Formula  System  Method  Remark  Adsorption energy before reaction (negative if bound) [eV]  Reaction energy (from the separated reactants to the separated products) [eV]  Reaction energy (from the separated reactants to the adsorbed products, before desorption) [eV]  Desorption energy of the gaseous product [eV]
H-covered Ge(110)  reaction CH3(g) + H* → CH4(g) (abstraction by a radical) at a surface Ge atom, 1.36 nm² cell  HSE06-D3(BJ)//r2SCAN+rVV10 with a ωB97M-V cluster correction  not checked against measurements  -0.12  -1.61  -1.72  0.11